Computed values

With r2SCAN+rVV10, we obtain for an unsupported 5-cation-layer HfO₂ (101) slab cleaved from the tetragonal P42/nmc phase (reference cell for hkl: 3.6 × 3.6 × 5.2 Å, adsorbate loading per face: 3 HCl per 45 Å²) (remark: not checked against measurements; the bare film is only metastable; it may have no barrier to the lower form; only metastable) an energy change from the bare film (per HCl taken up, negative if favorable) of -1.403 eV.
Calculations on a freestanding ZrO₂ membrane with (010) faces and 4 cation layers, derived from the polar oIII polymorph (Pca2_1) (top and bottom surfaces each with 2 adsorbed H₂O per 27 Å² cell, polar direction c) with one-shot HSE06 on r2SCAN+rVV10 orbitals and geometries (remark: the same calculation in r2SCAN+rVV10 missed its lab check; the bare film is only metastable; it may have no barrier to the lower form; only metastable) yield an energy change from the bare film (per H2O taken up, negative if favorable) of -1.493 eV.